Calculated properties

Sc2Ga2Al3N7 [Cm], -1.2% (001) biaxial strain | GLLB-SC | calculated Eg (direct) 4.407 eV